Computed values

Task: estimate the r²SCAN result for Y2Au4Al (R-3m).
Answer: g(E_F) 0.44 per eV per atom

Task: estimate the r²SCAN result for orthorhombic NiPt6Al2 (Fmmm, orthorhombic).
Answer: magnitude of m_s(Ni) with SOC 0.66 Bohr magnetons